Computed values

Formula	Symmetry	System	Method	Remark	E_f [eV]
Cd2Mg2S3Te	Cmmm, No. 65	neutral S-site vacancy (next to 2 Cd and 4 Mg), supercell size: 32 atoms, reference: pure elements	r²SCAN-L	doubtful: it includes the strain energy of another functional's geometry	3.22
scheelite LuO4P	-	neutral Li at an interstitial site, supercell size: 24 atoms, reference: pure elements	SevenNet-0 (machine-learned potential)	-	0.83
Al2As5B4P	Cm, No. 8	neutral Al-site vacancy (next to 2 As and 2 P), supercell size: 36 atoms, reference: pure elements	r²SCAN	-	1.55
CuSnSb	P3m1	neutral Sn vacancy, 27-atom cell, from the pure elements	optB88-vdW	doubtful: it includes the strain energy of another functional's geometry	1.02
AlCrFeW	F-43m, No. 216	neutral antisite Fe on the Cr sublattice, supercell size: 32 atoms, reference: pure elements	GGA-PBEsol	-	-0.97
GePt2Sn	Pmmn, No. 59	neutral Pt-site vacancy, supercell size: 32 atoms, reference: pure elements	optB86b-vdW	doubtful: it includes the strain energy of another functional's geometry	1.07
AlCa2Ga3Ir4	P-4m2, No. 115	neutral Ca-site vacancy, supercell size: 30 atoms, reference: pure elements	r²SCAN	-	4.19
La2MgPt3Sn4	P-4m2, No. 115	neutral La-site vacancy, supercell size: 30 atoms, reference: pure elements	r²SCAN	doubtful	4.44
Cr2VW	P4/mmm, No. 123	neutral antisite vanadium on the W sublattice, supercell size: 32 atoms, reference: pure elements	r²SCAN-L	doubtful: it includes the strain energy of another functional's geometry	-0.20
HfLuO5Sc	Cmc21, No. 36	neutral antisite Hf on the Sc sublattice, supercell size: 32 atoms, reference: pure elements	r²SCAN+rVV10	-	2.55
PtY3Zn2	P-3m1, No. 164	neutral H at an interstitial site, supercell size: 36 atoms, reference: pure elements	mBEEF	doubtful: it includes the strain energy of another functional's geometry	-0.03
F6GaTl	R-3, No. 148	neutral F-site vacancy, supercell size: 32 atoms, reference: pure elements	SevenNet-0 (machine-learned potential)	-	2.21
CdO8Sc4Zn	F-43m, No. 216	neutral H at an interstitial site, supercell size: 28 atoms, reference: pure elements	LDA	doubtful: it includes the strain energy of another functional's geometry	1.37
Al4Cu3La2Zn	P-4m2, No. 115	neutral Al-site vacancy (site 3 of 3), supercell size: 30 atoms, reference: pure elements	HSE	doubtful: it includes the strain energy of another functional's geometry	1.78
InTi3	Pm-3m, No. 221	neutral Ti-site vacancy, supercell size: 32 atoms, chemical potential limit: In-rich	HSE	doubtful: it includes the strain energy of another functional's geometry	1.75
Nb4C2SiSn	P-6m2	neutral Si-on-C antisite, 32-atom cell, from the pure elements	HSE	doubtful: it includes the strain energy of another functional's geometry	2.34
CsF6HgRb	P3m1, No. 156	neutral Li at an interstitial site, supercell size: 27 atoms, reference: pure elements	MACE-MPA-0 (machine-learned potential)	-	-5.23
CaTaPd6	P4/mmm	neutral H interstitial, 32-atom cell, from the pure elements	r²SCAN+SOC	doubtful	-0.12
Ag2SbSn	P21/m, No. 11	neutral Ag-site vacancy (site 2 of 2), supercell size: 32 atoms, reference: pure elements	PET-MAD-S 1.6 (machine-learned potential)	-	0.21
Rh5Ga2Ge	Pbam	neutral Ga vacancy, 32-atom cell, from the pure elements	GGA-PBEsol	-	3.42
NbMnRuIr	F-43m	neutral Ir-on-Ru antisite, 32-atom cell, from the pure elements	r²SCAN	-	-0.12
ScPtZn	Cmcm	neutral Zn vacancy, 36-atom cell, from the pure elements	PET-OMAD-S (machine-learned potential)	-	1.43
La2MgNi4Sb3	P-4m2, No. 115	neutral Sb-site vacancy (4-fold site), supercell size: 30 atoms, reference: pure elements	r²SCAN	-	4.26
ZnPS3	-	neutral S vacancy (site 2 of 3) in a sheet, 30-atom cell, from the pure elements	r²SCAN+D3(BJ)-ATM	-	1.61
ScTi4Rh5	P4/mmm	neutral Ti-on-Rh antisite (site 2 of 3), 40-atom cell, from the pure elements	GGA-PBEsol	-	1.89
PbSnSTe	P-1	neutral S-on-Sn antisite, 32-atom cell, from the pure elements	HSE	doubtful: it includes the strain energy of another functional's geometry	1.55
Mo3NbTa4	Pmmm, No. 47	neutral He at an interstitial site, supercell size: 32 atoms, reference: pure elements	GGA-PBEsol	-	3.68
Sc2InN3	P4/mmm	neutral In vacancy, 48-atom cell, from the pure elements	r²SCAN+D3(BJ)-ATM	-	5.11
Au6Si	P4/mmm, No. 123	neutral Si-site vacancy, supercell size: 28 atoms, chemical potential limit: Si-rich	r²SCAN+D4	doubtful	0.53
Ag2Al7Ca3	R-3m, No. 166	neutral Ca-site vacancy (20-fold site), supercell size: 48 atoms, reference: pure elements	r²SCAN	-	2.96
Co4FePt5	Pmmm, No. 47	neutral H at an interstitial site, supercell size: 40 atoms, reference: pure elements	GGA-PBEsol	-	0.14
Cs3PdH5	P4/mbm	neutral Cs vacancy (10-fold site), 36-atom cell, from the pure elements	r²SCAN	-	3.19